DFT results

[r2SCAN+rVV10] P42/nmc-phase Hf₀.₂₅Zr₀.₇₅O₂ whose cation sites are 3.12% Ba and whose O sites are 1.56% vacant, the vacancies compensating the dopant, fully relaxed Zr₂₄Hf₇BaO₆₃ supercell, one special quasi-random structure (remark: the tetragonal cell is distorted, and is tetragonal only on average): mean Z* of Ba = 2.80 e, mean Z* of Zr = 5.41 e, mean Z* of Hf = 5.26 e, mean Z* of O = -2.69 e